lithium aluminum telluride in I4̄2d, #122, temperature: 300, mass of: Li, mass: 63.5 by Boltzmann equation in r²SCAN+rVV10, with Li's mass set to 63.5 -> Tr(κph)/3 at T = 300 K from the phonon Boltzmann equation at the r2SCAN level, with one atomic species assigned a different mass 3.68 W m⁻¹ K⁻¹, lattice thermal conductivity along the most conductive direction at 300 K (BTE, r2SCAN, atomic mass of one element changed) 4.12 W m⁻¹ K⁻¹, minimum over directions of the lattice thermal conductivity κl at 300 K from r2SCAN Boltzmann transport with mass substitution on one element 3.45 W m⁻¹ K⁻¹, lattice thermal conductivity anisotropy κ_max/κ_min at 300 K with one element's mass changed (BTE, r2SCAN) 1.19, r2SCAN BTE isotope-pure κph at T = 300 K, averaged over directions, with one element assigned a different mass 3.75 W m⁻¹ K⁻¹, average frequency-normalised phonon broadening at 300 K from Boltzmann transport in r2SCAN with a modified mass for one element 1.16 %
Cu2InAlS4 in I-42m, temperature: 300, mass of: Al, mass: 69.7 by Boltzmann equation in r²SCAN, with Al's mass set to 69.7 -> Tr(κph)/3 at T = 300 K from the phonon Boltzmann equation at the r2SCAN level, with one atomic species assigned a different mass 7.84 W m⁻¹ K⁻¹, lattice thermal conductivity along the most conductive direction at 300 K (BTE, r2SCAN, atomic mass of one element changed) 8.36 W m⁻¹ K⁻¹, minimum over directions of the lattice thermal conductivity κl at 300 K from r2SCAN Boltzmann transport with mass substitution on one element 6.81 W m⁻¹ K⁻¹, lattice thermal conductivity anisotropy κ_max/κ_min at 300 K with one element's mass changed (BTE, r2SCAN) 1.23, r2SCAN BTE isotope-pure κph at T = 300 K, averaged over directions, with one element assigned a different mass 7.88 W m⁻¹ K⁻¹, average frequency-normalised phonon broadening at 300 K from Boltzmann transport in r2SCAN with a modified mass for one element 2.30 %
Hg₂MgTe₃ in Cc, #9, temperature: 300, mass of: Mg, mass: 200.6 by Boltzmann equation in r²SCAN+rVV10, with Mg's mass set to 200.6 -> Tr(κph)/3 at T = 300 K from the phonon Boltzmann equation at the r2SCAN level, with one atomic species assigned a different mass 0.60 W m⁻¹ K⁻¹, lattice thermal conductivity along the most conductive direction at 300 K (BTE, r2SCAN, atomic mass of one element changed) 0.64 W m⁻¹ K⁻¹, minimum over directions of the lattice thermal conductivity κl at 300 K from r2SCAN Boltzmann transport with mass substitution on one element 0.57 W m⁻¹ K⁻¹, lattice thermal conductivity anisotropy κ_max/κ_min at 300 K with one element's mass changed (BTE, r2SCAN) 1.12, r2SCAN BTE isotope-pure κph at T = 300 K, averaged over directions, with one element assigned a different mass 0.60 W m⁻¹ K⁻¹, average frequency-normalised phonon broadening at 300 K from Boltzmann transport in r2SCAN with a modified mass for one element 5.89 %
Zn₃K₂SiAs₄ in C222, #21, temperature: 300, mass of: K, mass: 5.4 by Boltzmann equation in r²SCAN, with K's mass set to 5.4 -> Tr(κph)/3 at T = 300 K from the phonon Boltzmann equation at the r2SCAN level, with one atomic species assigned a different mass 2.00 W m⁻¹ K⁻¹, lattice thermal conductivity along the most conductive direction at 300 K (BTE, r2SCAN, atomic mass of one element changed) 2.61 W m⁻¹ K⁻¹, minimum over directions of the lattice thermal conductivity κl at 300 K from r2SCAN Boltzmann transport with mass substitution on one element 0.81 W m⁻¹ K⁻¹, lattice thermal conductivity anisotropy κ_max/κ_min at 300 K with one element's mass changed (BTE, r2SCAN) 3.21, r2SCAN BTE isotope-pure κph at T = 300 K, averaged over directions, with one element assigned a different mass 2.01 W m⁻¹ K⁻¹, average frequency-normalised phonon broadening at 300 K from Boltzmann transport in r2SCAN with a modified mass for one element 4.42 %
chalcopyrite CdSnP2 in I-42d, temperature: 300, mass of: P, mass: 74.9 by Boltzmann equation in r²SCAN, with P's mass set to 74.9 -> Tr(κph)/3 at T = 300 K from the phonon Boltzmann equation at the r2SCAN level, with one atomic species assigned a different mass 12.48 W m⁻¹ K⁻¹, lattice thermal conductivity along the most conductive direction at 300 K (BTE, r2SCAN, atomic mass of one element changed) 12.79 W m⁻¹ K⁻¹, minimum over directions of the lattice thermal conductivity κl at 300 K from r2SCAN Boltzmann transport with mass substitution on one element 12.32 W m⁻¹ K⁻¹, lattice thermal conductivity anisotropy κ_max/κ_min at 300 K with one element's mass changed (BTE, r2SCAN) 1.04, r2SCAN BTE isotope-pure κph at T = 300 K, averaged over directions, with one element assigned a different mass 12.66 W m⁻¹ K⁻¹, average frequency-normalised phonon broadening at 300 K from Boltzmann transport in r2SCAN with a modified mass for one element 1.23 %
InZn₂AgTe₄ in I4̄2m, #121, temperature: 300, mass of: Ag, mass: 63.5 by Boltzmann equation in r²SCAN, with Ag's mass set to 63.5 -> Tr(κph)/3 at T = 300 K from the phonon Boltzmann equation at the r2SCAN level, with one atomic species assigned a different mass 5.04 W m⁻¹ K⁻¹, lattice thermal conductivity along the most conductive direction at 300 K (BTE, r2SCAN, atomic mass of one element changed) 5.13 W m⁻¹ K⁻¹, minimum over directions of the lattice thermal conductivity κl at 300 K from r2SCAN Boltzmann transport with mass substitution on one element 4.86 W m⁻¹ K⁻¹, lattice thermal conductivity anisotropy κ_max/κ_min at 300 K with one element's mass changed (BTE, r2SCAN) 1.06, r2SCAN BTE isotope-pure κph at T = 300 K, averaged over directions, with one element assigned a different mass 5.10 W m⁻¹ K⁻¹, average frequency-normalised phonon broadening at 300 K from Boltzmann transport in r2SCAN with a modified mass for one element 1.60 %
GaLu₃O₆ in R3̄, #148, temperature: 300, mass of: O, mass: 58.7 by Boltzmann equation in r²SCAN, with O's mass set to 58.7 -> Tr(κph)/3 at T = 300 K from the phonon Boltzmann equation at the r2SCAN level, with one atomic species assigned a different mass 6.35 W m⁻¹ K⁻¹, lattice thermal conductivity along the most conductive direction at 300 K (BTE, r2SCAN, atomic mass of one element changed) 6.59 W m⁻¹ K⁻¹, minimum over directions of the lattice thermal conductivity κl at 300 K from r2SCAN Boltzmann transport with mass substitution on one element 5.87 W m⁻¹ K⁻¹, lattice thermal conductivity anisotropy κ_max/κ_min at 300 K with one element's mass changed (BTE, r2SCAN) 1.12, r2SCAN BTE isotope-pure κph at T = 300 K, averaged over directions, with one element assigned a different mass 6.36 W m⁻¹ K⁻¹, average frequency-normalised phonon broadening at 300 K from Boltzmann transport in r2SCAN with a modified mass for one element 1.45 %
WMg₃N₄ in Pmn2₁, #31, temperature: 300, mass of: W, mass: 28.0 by Boltzmann equation in r²SCAN, with W's mass set to 28 -> Tr(κph)/3 at T = 300 K from the phonon Boltzmann equation at the r2SCAN level, with one atomic species assigned a different mass 44.25 W m⁻¹ K⁻¹, lattice thermal conductivity along the most conductive direction at 300 K (BTE, r2SCAN, atomic mass of one element changed) 47.64 W m⁻¹ K⁻¹, minimum over directions of the lattice thermal conductivity κl at 300 K from r2SCAN Boltzmann transport with mass substitution on one element 40.13 W m⁻¹ K⁻¹, lattice thermal conductivity anisotropy κ_max/κ_min at 300 K with one element's mass changed (BTE, r2SCAN) 1.19, r2SCAN BTE isotope-pure κph at T = 300 K, averaged over directions, with one element assigned a different mass 46.85 W m⁻¹ K⁻¹, average frequency-normalised phonon broadening at 300 K from Boltzmann transport in r2SCAN with a modified mass for one element 0.62 %
zinc blende aluminum phosphide in F4̄3m, #216, temperature: 300, mass of: Al, mass: 204.4 by Boltzmann equation in r²SCAN, with Al's mass set to 204.4 -> Tr(κph)/3 at T = 300 K from the phonon Boltzmann equation at the r2SCAN level, with one atomic species assigned a different mass 121.97 W m⁻¹ K⁻¹, lattice thermal conductivity along the most conductive direction at 300 K (BTE, r2SCAN, atomic mass of one element changed) 121.97 W m⁻¹ K⁻¹, minimum over directions of the lattice thermal conductivity κl at 300 K from r2SCAN Boltzmann transport with mass substitution on one element 121.97 W m⁻¹ K⁻¹, lattice thermal conductivity anisotropy κ_max/κ_min at 300 K with one element's mass changed (BTE, r2SCAN) 1.00, r2SCAN BTE isotope-pure κph at T = 300 K, averaged over directions, with one element assigned a different mass 121.97 W m⁻¹ K⁻¹, average frequency-normalised phonon broadening at 300 K from Boltzmann transport in r2SCAN with a modified mass for one element 0.10 %
SnCdAsP in I2₁2₁2₁, #24, temperature: 300, mass of: Sn, mass: 174.0 by Boltzmann equation in r²SCAN, with Sn's mass set to 174 -> Tr(κph)/3 at T = 300 K from the phonon Boltzmann equation at the r2SCAN level, with one atomic species assigned a different mass 14.35 W m⁻¹ K⁻¹, lattice thermal conductivity along the most conductive direction at 300 K (BTE, r2SCAN, atomic mass of one element changed) 14.71 W m⁻¹ K⁻¹, minimum over directions of the lattice thermal conductivity κl at 300 K from r2SCAN Boltzmann transport with mass substitution on one element 13.76 W m⁻¹ K⁻¹, lattice thermal conductivity anisotropy κ_max/κ_min at 300 K with one element's mass changed (BTE, r2SCAN) 1.07, r2SCAN BTE isotope-pure κph at T = 300 K, averaged over directions, with one element assigned a different mass 14.87 W m⁻¹ K⁻¹, average frequency-normalised phonon broadening at 300 K from Boltzmann transport in r2SCAN with a modified mass for one element 0.88 %
Sr6ScGa(BO3)6 in R-3, temperature: 300, mass of: Sc, mass: 88.9 by Boltzmann equation in r²SCAN, with Sc's mass set to 88.9 -> Tr(κph)/3 at T = 300 K from the phonon Boltzmann equation at the r2SCAN level, with one atomic species assigned a different mass 2.76 W m⁻¹ K⁻¹, lattice thermal conductivity along the most conductive direction at 300 K (BTE, r2SCAN, atomic mass of one element changed) 3.16 W m⁻¹ K⁻¹, minimum over directions of the lattice thermal conductivity κl at 300 K from r2SCAN Boltzmann transport with mass substitution on one element 2.55 W m⁻¹ K⁻¹, lattice thermal conductivity anisotropy κ_max/κ_min at 300 K with one element's mass changed (BTE, r2SCAN) 1.24, r2SCAN BTE isotope-pure κph at T = 300 K, averaged over directions, with one element assigned a different mass 2.77 W m⁻¹ K⁻¹, average frequency-normalised phonon broadening at 300 K from Boltzmann transport in r2SCAN with a modified mass for one element 2.23 %
LuSbS₃ in P2₁/m, #11, temperature: 300, mass of: Lu, mass: 45.0 by Boltzmann equation in r²SCAN+D4, with Lu's mass set to 45 -> Tr(κph)/3 at T = 300 K from the phonon Boltzmann equation at the r2SCAN level, with one atomic species assigned a different mass 4.71 W m⁻¹ K⁻¹, lattice thermal conductivity along the most conductive direction at 300 K (BTE, r2SCAN, atomic mass of one element changed) 8.28 W m⁻¹ K⁻¹, minimum over directions of the lattice thermal conductivity κl at 300 K from r2SCAN Boltzmann transport with mass substitution on one element 1.04 W m⁻¹ K⁻¹, lattice thermal conductivity anisotropy κ_max/κ_min at 300 K with one element's mass changed (BTE, r2SCAN) 8.00, r2SCAN BTE isotope-pure κph at T = 300 K, averaged over directions, with one element assigned a different mass 4.73 W m⁻¹ K⁻¹, average frequency-normalised phonon broadening at 300 K from Boltzmann transport in r2SCAN with a modified mass for one element 1.66 %
Y₃LaS₆ in P2₁/m, #11, temperature: 300, mass of: Y, mass: 45.0 by Boltzmann equation in r²SCAN+rVV10, with Y's mass set to 45 -> Tr(κph)/3 at T = 300 K from the phonon Boltzmann equation at the r2SCAN level, with one atomic species assigned a different mass 3.91 W m⁻¹ K⁻¹, lattice thermal conductivity along the most conductive direction at 300 K (BTE, r2SCAN, atomic mass of one element changed) 5.40 W m⁻¹ K⁻¹, minimum over directions of the lattice thermal conductivity κl at 300 K from r2SCAN Boltzmann transport with mass substitution on one element 2.68 W m⁻¹ K⁻¹, lattice thermal conductivity anisotropy κ_max/κ_min at 300 K with one element's mass changed (BTE, r2SCAN) 2.01, r2SCAN BTE isotope-pure κph at T = 300 K, averaged over directions, with one element assigned a different mass 3.92 W m⁻¹ K⁻¹, average frequency-normalised phonon broadening at 300 K from Boltzmann transport in r2SCAN with a modified mass for one element 1.22 %
chalcopyrite magnesium silicon phosphide, temperature: 300, mass of: Mg, mass: 112.4 by Boltzmann equation in r²SCAN, with Mg's mass set to 112.4 -> Tr(κph)/3 at T = 300 K from the phonon Boltzmann equation at the r2SCAN level, with one atomic species assigned a different mass 14.35 W m⁻¹ K⁻¹, lattice thermal conductivity along the most conductive direction at 300 K (BTE, r2SCAN, atomic mass of one element changed) 15.21 W m⁻¹ K⁻¹, minimum over directions of the lattice thermal conductivity κl at 300 K from r2SCAN Boltzmann transport with mass substitution on one element 12.61 W m⁻¹ K⁻¹, lattice thermal conductivity anisotropy κ_max/κ_min at 300 K with one element's mass changed (BTE, r2SCAN) 1.21, r2SCAN BTE isotope-pure κph at T = 300 K, averaged over directions, with one element assigned a different mass 15.81 W m⁻¹ K⁻¹, average frequency-normalised phonon broadening at 300 K from Boltzmann transport in r2SCAN with a modified mass for one element 0.63 %
Ga₄GeSb₂Te in I4̄2m, #121, temperature: 300, mass of: Te, mass: 79.0 by Boltzmann equation in r²SCAN+rVV10, with Te's mass set to 79 -> Tr(κph)/3 at T = 300 K from the phonon Boltzmann equation at the r2SCAN level, with one atomic species assigned a different mass 13.04 W m⁻¹ K⁻¹, lattice thermal conductivity along the most conductive direction at 300 K (BTE, r2SCAN, atomic mass of one element changed) 13.52 W m⁻¹ K⁻¹, minimum over directions of the lattice thermal conductivity κl at 300 K from r2SCAN Boltzmann transport with mass substitution on one element 12.07 W m⁻¹ K⁻¹, lattice thermal conductivity anisotropy κ_max/κ_min at 300 K with one element's mass changed (BTE, r2SCAN) 1.12, r2SCAN BTE isotope-pure κph at T = 300 K, averaged over directions, with one element assigned a different mass 13.28 W m⁻¹ K⁻¹, average frequency-normalised phonon broadening at 300 K from Boltzmann transport in r2SCAN with a modified mass for one element 0.78 %
AgMgInTe3 in Cm, temperature: 300, mass of: Ag, mass: 63.5 by Boltzmann equation in r²SCAN+rVV10, with Ag's mass set to 63.5 -> Tr(κph)/3 at T = 300 K from the phonon Boltzmann equation at the r2SCAN level, with one atomic species assigned a different mass 2.18 W m⁻¹ K⁻¹, lattice thermal conductivity along the most conductive direction at 300 K (BTE, r2SCAN, atomic mass of one element changed) 2.51 W m⁻¹ K⁻¹, minimum over directions of the lattice thermal conductivity κl at 300 K from r2SCAN Boltzmann transport with mass substitution on one element 1.91 W m⁻¹ K⁻¹, lattice thermal conductivity anisotropy κ_max/κ_min at 300 K with one element's mass changed (BTE, r2SCAN) 1.31, r2SCAN BTE isotope-pure κph at T = 300 K, averaged over directions, with one element assigned a different mass 2.20 W m⁻¹ K⁻¹, average frequency-normalised phonon broadening at 300 K from Boltzmann transport in r2SCAN with a modified mass for one element 2.72 %